First-principles data

| Compound | Method | Remark | Result |
|---|---|---|---|
| Cmcm YGe3(010) on F-43m GaAs(100), fit 2 | r2SCAN+rVV10 with HSE06 band edges | this method failed a lab check: a barrier's change between two metals on one substrate | n-type barrier height 0.686 eV; p-type barrier height 0.620 eV |
| Mn5Ge3 on SiGe(110) | r2SCAN with HSE06 band edges | - | n-type barrier height 0.729 eV; p-type barrier height 0.306 eV |
| YOI/WSe2 vdW heterojunction | HSE06 with r2SCAN's spin-orbit shift | - | calculated band gap Eg of WSe2 1.72 eV; calculated band gap Eg of YOI 4.44 eV |
| Cu (111) covered by ZrB12 (111) | r2SCAN+rVV10 | - | work of separation (WoS) 3.96 J/m^2; shortest interfacial contact distance 2.09 Å; contact potential Vc 1.29 eV |